transition-state theory on r2SCAN+rVV10 predicts that a single rhodium adatom on one pseudomorphic layer of Rh on Cu(111) (remark: not checked against measurements; the slab's magnetism may be an artefact; the added element's arrangement is assumed; the prefactor is assumed, and may be tenfold off; only a scale, as the barrier is under 3 kT) has a rate constant k$_{hop}$(100 °C) per path, easiest direction of 4.2e+11 s⁻¹, a rate constant k$_{hop}$(250 °C) per path, easiest direction of 1.4e+12 s⁻¹ and a rate constant k$_{hop}$(400 °C) per path, easiest direction of 2.8e+12 s⁻¹.